Simulation summary

gaseous GaMe3(SMe2), name: (dimethyl sulfide)trimethylgallium | binary-encounter-Bethe (BEB) theory on G0W0 levels//ωB97X-D3(BJ) (remark: not checked against measurements) | electron energy at the ionization cross section maximum: 70 eV